DFT results

Q: What does transition-state theory on rev-vdW-DF2//r2SCAN+rVV10 give for the reaction Si-H* + Mo(NMe2)4 → Si-Mo(NMe2)3* + HNMe2 (Mo(NMe2)4 = tetrakis(dimethylamido)molybdenum) on Si(100)-(2×1) with H-Si-Si-H surface dimers (one H per dimer atom) (1.18 nm² cell, gas at 10 Pa) (remark: this method missed its lab check on sticking probabilities; a higher saddle may lie on the way; an electron probably moves on adsorption)?
A: The Arrhenius E_a of the reaction from the adsorbed state at 250 °C is 0.69 eV and the log10 of the rate constant from the adsorbed state in s⁻¹ at 250 °C is 6.7.

Task: estimate the r2SCAN molecular dynamics result for one impact of a neutral 6.8 eV Xe atom on clean Pt(111) surface (incident at 30° from the normal, on a line that passes 0.39 Å from Pt at the top and 0.99 Å from Pt 2.3 Å below the top, slab at 0 K, depths below the host's highest atom, negative above it) (remark: one trajectory, not a mean).
Answer: ΔPE at 130.6 fs 2.51 eV, ΔPE at 172.6 fs 2.40 eV, ΔPE at 208.6 fs 2.95 eV, ΔPE at 244.6 fs 2.95 eV, ΔPE at 280.6 fs 2.57 eV and ΔPE at 322.6 fs 2.10 eV